First-principles data

TaPd9Sb2 in P4/mmm, Zn substituting for Pd (site 1 of 4), 11.1% Zn by r²SCAN+SOC => density of states within about 0.4 eV of the Fermi level 0.732 states/eV per atom
Ge5TeY8 in I-4 by MGGAC => density of states within about 0.4 eV of the Fermi level 0.678 states/eV per atom
cubic palladium diselenide, arsenic atom occupying a palladium lattice site (As(Pd)), 1 in 8 by r²SCAN+SOC => density of states within about 0.4 eV of the Fermi level 0.530 states/eV per atom
Ta2IrCo2 in P4/mbm by LDA => density of states within about 0.4 eV of the Fermi level 0.878 states/eV per atom